Simulation summary

r2SCAN on HSE06 geometries run on rutile TiO2, Ta on the Ti site (Ta_Ti), charge 0, spin 1/2, about C2v symmetry, nucleus: Ti with 6 O at 2.00 to 2.03 Å, with the most spin (remark: hardly checked against measurements for such a metal; the defect's images may have set the spin's place; the orbital term is left out, and may be large; in a test radical the isotropic part was over 25% off the all-electron value) finished: ⁴⁷Ti anisotropic hyperfine coupling b (A∥ = a + 2b) = 8.01 MHz
ωB97X-D3(BJ) run on ZrF3I + HI → ZrF2I2 + HF protolysis transition state in the gas phase, via the spin-singlet route finished: bond-forming H···F distance = 1.28 Å, Mayer bond order between the bond-forming H and F atoms = 0.30
rev-vdW-DF2 run on Rh(CH2CHCH2)(CO)2 adsorbed on Rh(211) precovered with 7.5 CO per nm², 1.07 nm² cell (remark: the layer rearranges into a higher form than its reference, and a lower one may exist) finished: minimum Rh-Rh bond length between adsorbate and surface = 2.61 Å, nearest-neighbour C_ads–Rh_surf distance = 2.02 Å, longest C–C bond in the adsorbed species = 1.44 Å, largest Rh-C bond length inside the adsorbate = 2.15 Å, internal C-O bond length of the adsorbate = 1.17 Å
PBEsol ΔSCF on r2SCAN geometries run on zinc-blende GaAs (F-43m), As on Ga's site next to O on As's site, charge -1, atom: Ga with 1 O at 1.89 Å and 3 As at 2.44 to 2.56 Å, 1.9 Å from the defect (remark: such values missed their lab check, which had only other elements; one k-point can split like atoms by about 0.3 eV; it probably gave Ga-O's shift in GaAs the wrong sign) finished: Ga 2p binding energy shift with respect to the pristine bulk = -0.17 eV
HSE06 (relaxed in HSE06) run on interstitial H in a non-crystalline In-Sn-Zn mixed oxide (In:Sn:Zn = 1:1:1 by moles of metal) (remark: a learned potential made the glass; not checked against measurements; the RPA puts such levels lower in energy; some of its traps are shallow in r2SCAN, and may ionise in a larger cell) finished: σ[ε(+1/-1)] over samples, each charge at its lowest-energy site = 0.21 eV
PBEsol on HSE06 geometries run on zinc-blende SiGe (F-43m), Cd on Si's site, an ordered alloy, charge 0, spin 1, about C3v symmetry, nucleus: Si with 4 Ge at 2.36 to 2.41 Å, 2.36 Å from the atom with the most spin, mean of 3 alike (remark: the ground state is unsure; probably depends on the cell's size) finished: integrated spin magnetization in the atom's Voronoi volume = 0.014 electrons
HSE06 run on an As dangling bond (backed by two Ga and one Al) with added H near the interface of Al2O3 on As-terminated GaAs(001), 1.0 Å into the GaAs from interface 2, the lower As-terminated (001) face of GaAs against Al2O3 (remark: one site in one model; a lower structure may be missing; a nearby site is lower; a lower state of another sort isn't counted; not checked against measurements) finished: binding energy of H relative to a free H atom (positive if bound), charge state +1 before and after binding = 0.85 eV
HSE06 run on near-interface V_P at the HfO2/InP(001) interface, In-terminated, 4.9 Å into the InP from interface 2, the lower cation-terminated (001) face of InP against HfO2, at a site bonded to 4 In (remark: one site in one model; this method missed its lab check) finished: disproportionation energy U_eff for 2 D^q → D^(q+1) + D^(q−1), q = 0 = -0.33 eV, disproportionation energy U_eff for 2 D^q → D^(q+1) + D^(q−1), q = -1 = 0.94 eV